{"compound": "SrCaAg3", "space_group": "#63", "method": "BEEF-vdW", "density of states N(E) averaged over approximately E_F ± 0.4 eV [states/eV per atom]": 0.471}
{"compound": "IrPdSi2", "space_group": "#26", "method": "PBEsol", "remark": "without LO-TO splitting", "highest-frequency Γ mode without LO–TO splitting [1/cm]": 423}
{"compound": "elpasolite-type K2LiFeF6", "system": "neutral V_Fe center, pure-element reservoirs, 40-atom supercell", "method": "r2SCAN+rVV10", "formation energy E_f [eV]": 11.3}
{"compound": "Hf6InGaN", "space_group": "#156", "method": "mBEEF", "density of states N(E) averaged over approximately E_F ± 0.4 eV [states/eV per atom]": 0.786}
{"compound": "(1 1 0) Mg4Ag5Bi surface", "space_group": "#123", "system": "t_film = 9.5 Å", "method": "HLE17", "density of states N(E) averaged over approximately E_F ± 0.2 eV [states/eV per atom]": 0.334}
{"compound": "Sr2Ir3AgGa4", "space_group": "#21", "system": "Hg_Ga center (site 3 of 3), substituted fraction x = 1/12", "method": "PBEsol", "substitutional energy [eV]": 1.1}
{"compound": "Re2SeTe3", "space_group": "#2", "method": "rVV10", "calculated largest E_g near the Fermi energy [eV]": 0.393, "calculated energy of the lowest unoccupied state relative to the highest occupied state [eV]": 0.393}
{"compound": "CdGa2SiAs4", "space_group": "I-42m", "method": "PET-OMat-S (machine-learned potential)", "mean atomic volume [Å³ per atom]": 24}
{"compound": "La2Al2Se", "space_group": "#166", "method": "r²SCAN", "density of states N(E) averaged over approximately E_F ± 0.2 eV [states/eV per atom]": 0.418}
{"compound": "CdHg2Te3", "space_group": "#25", "system": "Se_Te center (site 2 of 4), substituted fraction x = 1/12", "method": "PBEsol", "substitutional energy [eV]": -0.1}
{"compound": "TaNbVWTe8", "space_group": "Cm", "method": "PET-OMat-S (machine-learned potential)", "remark": "doubtful: it includes the strain energy of another functional's geometry", "energy of mixing ΔE_mix (reference states: TaNb2WTe8 and TaV2WTe8, both in space group Imm2) [meV atom⁻¹]": -5.339}
{"compound": "ZrNbW2N4", "space_group": "#187", "method": "PBEsol", "remark": "without LO-TO splitting", "highest-frequency Γ mode without LO–TO splitting [1/cm]": 690}